DFT results

K3Zn2F8 (space group R-3m) by r2SCAN meta-GGA → theoretical band gap 0.00 eV
hexagonal HfAsH (space group P-6m2, no. 187) by r2SCAN meta-GGA → ΔH_f -0.98 eV per atom
trigonal GdTmAg2O4 (space group P-3m1, no. 164) by r2SCAN meta-GGA (remark: 4f levels left out) → E above hull 13 meV per atom, density 7.65 g/cm³, net magnetic moment excluding Tm 4f moments 0.00 μB per formula unit
Pb2CdUS6 (space group R3) by r2SCAN+rVV10 → theoretical band gap 1.09 eV
tetragonal Ca2AgAu3Sn4 (space group P-4m2, no. 115) by r2SCAN meta-GGA → reflectance at a wavelength of 450 nm 49 %, reflectance at a wavelength of 550 nm 46 %, reflectance at a wavelength of 633 nm 45 %, reflectance at a wavelength of 650 nm 48 %
rhombohedral Li2AgAl2 (space group R-3m, no. 166) by r2SCAN meta-GGA → bare plasma frequency ω_pl 6.41 eV, square root of the mean-square Fermi velocity 11.8 ×10⁵ m/s, figure of merit ρ_0λ 14.3 ×10⁻¹⁶ Ω m², lowest free-carrier plasma energy 5.69 eV, largest principal plasma frequency 6.74 eV, resistivity–mean free path product along the best axis 13.0 ×10⁻¹⁶ Ω m²
rhombohedral RbNdSe2 (space group R-3m, no. 166) by r2SCAN+rVV10 → mean Bader charge on rubidium atoms 0.79 e, mean Bader charge on neodymium atoms 1.89 e, mean Bader charge on selenium atoms -1.34 e
rhombohedral Eu6RuO12 (space group R-3, no. 148) by r2SCAN meta-GGA → first-neighbor distance r(Ru–O) 1.97 Å, first-neighbor distance r(Eu–O) 2.21 Å
hexagonal Sc(BF4)3 (space group P63/m, no. 176) by r2SCAN shifted to the HSE06 gap → static refractive index n(0) 1.41, clamped-ion dielectric permittivity ε(∞) 1.98, real part of the complex refractive index at 589 nm 1.41, long-wavelength Δn 0.009, birefringence value (Δn) at λ = 589 nm 0.010, ν_d 98
tetragonal CsBa2SnS4Cl (space group I4/mcm, no. 140) by r2SCAN + spin-orbit coupling → valence-band spin splitting 0.00 meV, spin-splitting coefficient α_VB 0.00 eV Å, spin splitting of the conduction band 0.00 meV, conduction-band spin-splitting coefficient α 0.00 eV Å
SrLa2YCo (space group P4/mmm) by r2SCAN meta-GGA → interband part of Im ε(ω) at a photon energy of 3 eV 11, interband part of Im ε(ω) at a photon energy of 5 eV 3.1
orthorhombic Fe2V3O8 (space group Cmc21, no. 36) by r2SCAN+U → mean atomic volume 10.6 Å3/atom